Computed values

compound, symmetry, functional, energy relative to the composition-weighted average of CdO and SrO in their Fm-3m forms [meV atom⁻¹]
Cd3SrO4, Pm-3m, PBE+D3(BJ), 31.25